First-principles data

compound  symmetry  system  method  remark  result
Ca2GeS4  P21/m, no. 11  uniaxial strain ε = +2.4% along [001]  PET-MAD-S 1.6 (machine-learned potential)  -  E_strained − E_unstrained 2.922 meV per atom; uniaxial stress σ (positive in tension) 1.632 GPa
Cu8V  I4/mmm, no. 139  uniaxial strain ε = +1.5% along [001]  SevenNet-0 (machine-learned potential)  not the ground state  E_strained − E_unstrained 0.556 meV per atom; uniaxial stress σ (positive in tension) 1.016 GPa
C15 Co2Zr  -  (001)-plane biaxial strain: +1%  MACE-MPA-0 (machine-learned potential)  -  E_strained − E_unstrained 1.423 meV per atom; mean in-plane stress (negative in compression) 1.601 GPa
CuAu-type copper indium sulfide  -  uniaxial strain ε = +1% along [110]  PBEsol  -  E_strained − E_unstrained 0.227 meV per atom; uniaxial stress σ (positive in tension) 0.474 GPa
tetragonal LaVO4  I41/amd  +2% uniaxial strain along [100]  SOGGA  -  E_strained − E_unstrained 2.812 meV per atom; uniaxial stress σ (positive in tension) 3.190 GPa
ScNaS2  R-3m, no. 166  uniaxial strain ε = -3% along [11-20]  optPBE-vdW  -  E_strained − E_unstrained 6.489 meV per atom; uniaxial stress σ (positive in tension) -3.315 GPa
ZrSe3 (zirconium triselenide)  P21/m, no. 11  uniaxial strain ε = -0.8% along [001]  GFN1-xTB (tight binding)  doubtful: it relaxed to a cell whose proportions differ from the given one's by over 8%  E_strained − E_unstrained 0.203 meV per atom; uniaxial stress σ (positive in tension) -0.385 GPa
SrPbH2O2ClBr  P3m1  +1.6% uniaxial strain along [11-20], other dimensions held  CHGNet 0.3.0 (machine-learned potential)  -  E_strained − E_unstrained 0.681 meV per atom; uniaxial stress σ (positive in tension) 0.673 GPa